Calculated properties

| compound | system | method | remark | result |
|---|---|---|---|---|
| F-substituted TiO2-terminated tetragonal SrTiO3(001), initially bare, with 2.5 O per nm² each swapped for 2 F | reaction O(surface) + F2(g) → 2 F(surface) + 1/2 O2(g), surface area of 1.21 nm² per cell | rev-vdW-DF2//r2SCAN+rVV10 | not checked against measurements | mean differential reaction energy over the range from zero to this coverage -5.29 eV |
| GaN (0001) face bearing NH3 on one in four first-layer Ga atoms and NH2 on all the others, once it has adsorbed 1.0 HF/nm² | reaction HF(g) → HF(surface, split or whole), surface area of 1.05 nm² per cell | HSE06//r2SCAN+rVV10 | not checked against measurements; the polar slab has an unscreened field | mean differential reaction energy over the range from zero to this coverage -1.51 eV |
| initially bare Si(100), with buckled dimers (p(2×2)), after adsorbing 1.7 I per nm² | reaction 1/2 I2(g) → I(surface), 1.18 nm² cell | r2SCAN+rVV10 | this method missed its lab check on metals | mean differential reaction energy over the range from zero to this coverage -2.03 eV |
| diamond(111), with one H on each top C atom, after adsorbing 2.3 O per nm² | reaction 1/2 O2(g) → O(surface), 0.88 nm² cell | HSE06//r2SCAN+rVV10 | r2SCAN+rVV10 missed its lab check on metals | mean differential reaction energy over the range from zero to this coverage -1.61 eV; mean ΔE_rxn from 1.1 nm⁻² up to this coverage -1.67 eV |
| initially bare rutile TiO2(110), after replacing 2.6 O per nm² by S | reaction O(surface) + H2S(g) → S(surface) + H2O(g), surface area of 1.15 nm² per cell | HSE06//r2SCAN+rVV10 | not checked against measurements; sensitive to the slab's thickness | mean differential reaction energy over the range from zero to this coverage 0.68 eV; mean ΔE_rxn from 1.7 nm⁻² up to this coverage 0.62 eV |
| F adsorbed on clean GaAs(110), coverage 13.3 nm⁻² | reaction F(g) → F(surface), surface area of 1.35 nm² per cell | rev-vdW-DF2//r2SCAN+rVV10 | r2SCAN+rVV10 missed its lab check on metals; a rebuilt layer, which a real surface needn't reach | mean differential reaction energy over the range from zero to this coverage -4.47 eV |
| initially bare Rh(111), after adsorbing 1.3 F per nm² | reaction 1/2 F2(g) → F(surface), 0.75 nm² cell | rev-vdW-DF2//r2SCAN+rVV10 | r2SCAN+rVV10 missed its lab check; its electronic state is in doubt; r2SCAN+rVV10's magnetism here may be an artefact | mean differential reaction energy over the range from zero to this coverage -2.58 eV |
| initially bare 4H-SiC(11-20), after adsorbing 14.9 Cl per nm² | reaction Cl(g) → Cl(surface), 1.07 nm² cell | RPBE//r2SCAN+rVV10 | r2SCAN+rVV10 missed its lab check on metals; a rebuilt layer, which a real surface needn't reach | mean differential reaction energy over the range from zero to this coverage -2.72 eV |
| O adsorbed on clean InP(110), coverage 12.2 nm⁻² | reaction O(g) → O(surface), surface area of 1.47 nm² per cell | RPBE//r2SCAN+rVV10 | r2SCAN+rVV10 missed its lab check on metals; a rebuilt layer, which a real surface needn't reach | mean differential reaction energy over the range from zero to this coverage -5.50 eV |
| Ge(100)-(2×1), with one H on each dimer atom, after adsorbing 12.5 O per nm² | reaction 1/2 O2(g) → O(surface), 1.28 nm² cell | RPBE//r2SCAN+rVV10 | r2SCAN+rVV10 missed its lab check on metals; a rebuilt layer, which a real surface needn't reach | mean differential reaction energy over the range from zero to this coverage -2.35 eV; mean ΔE_rxn from 6.2 nm⁻² up to this coverage -2.37 eV |
| clean Ag(111) surface after uptake of 13.9 S atoms/nm² | reaction S(g) → S(surface), surface area of 0.86 nm² per cell | r2SCAN+rVV10 | this method missed its lab check; a rebuilt layer, which a real surface needn't reach | mean differential reaction energy over the range from zero to this coverage -3.53 eV |
| hydroxylated m-ZrO2(001) (7.5 bridging OH/nm²) after adsorption of 1.9 HF/nm² | reaction HF(g) → HF(surface, split or whole), surface area of 1.07 nm² per cell | (RPA+rSE)@PBEsol//r2SCAN+rVV10 | not checked against measurements; rSE may overbind here | mean differential reaction energy over the range from zero to this coverage -1.64 eV |
| Cl adsorbed on clean ZrN(100), coverage 1.2 nm⁻² | reaction HCl(g) → Cl(surface) + 1/2 H2(g), surface area of 0.84 nm² per cell | RPBE//r2SCAN+rVV10 | not checked against measurements | mean differential reaction energy over the range from zero to this coverage -2.03 eV |
| clean Au(111) surface after uptake of 10.3 Cl atoms/nm² | reaction 1/2 Cl2(g) → Cl(surface), surface area of 0.87 nm² per cell | RPBE//r2SCAN+rVV10 | r2SCAN+rVV10 missed its lab check; a rebuilt layer, which a real surface needn't reach | mean differential reaction energy over the range from zero to this coverage -0.41 eV; mean ΔE_rxn from 6.9 nm⁻² up to this coverage -0.16 eV |
| initially bare rutile GeO2(110), after replacing 5.6 O per nm² by S | reaction O(surface) + 1/2 S2(g) → S(surface) + 1/2 O2(g), surface area of 1.07 nm² per cell | HSE06//r2SCAN+rVV10 | not checked against measurements; a rebuilt layer, which a real surface needn't reach; sensitive to the slab's thickness | mean differential reaction energy over the range from zero to this coverage 1.68 eV |